Calculated properties

Task: estimate the B3LYP-D4/C-PCM with no outer waters result for the C3H6NO2S⁻ anion in water (singlet, protonated at thiol S; ligand, in any protonation state: L-cysteinate).
Answer: length of the N–H bond to the most positive H atom 1.022 Å and zero-point vibrational energy 247.7 kJ/mol

Task: estimate the B3LYP-D4/C-PCM with no outer waters result for aqueous C6H19N4⁺ (singlet, protonated at amine N; ligand, in any protonation state: triethylenetetramine).
Answer: length of the N–H bond to the most positive H atom 1.028 Å and zero-point vibrational energy 718.6 kJ/mol

Q: What does B3LYP-D4/C-PCM with no outer waters give for [Au(C2H3N3)(OH)] in water (linear, singlet, ligand bound by 1 ring N, protonated at ring N; ligand, in any protonation state: 1,2,4-triazole)?
A: The length of the N–H bond to the most positive H atom is 1.021 Å, the zero-point vibrational energy is 194.7 kJ/mol and the Au coordination number is 2.

Q: What does B3LYP-D4/C-PCM with no outer waters give for C7H6N2 in aqueous solution (singlet, protonated at ring N; ligand, in any protonation state: benzimidazole)?
A: The length of the N–H bond to the most positive H atom is 1.017 Å and the zero-point vibrational energy is 311.4 kJ/mol.

Task: estimate the B3LYP-D4/C-PCM with no outer waters result for the C3H5NO3 dianion in water (singlet; ligand, in any protonation state: L-serinate).
Answer: length of the N–H bond to the most positive H atom 1.023 Å and zero-point vibrational energy 226.0 kJ/mol

Task: estimate the B3LYP-D4/C-PCM with no outer waters result for C3H7NO2 in aqueous solution (singlet, protonated at amine N; ligand, in any protonation state: L-alaninate).
Answer: length of the N–H bond to the most positive H atom 1.028 Å and zero-point vibrational energy 286.6 kJ/mol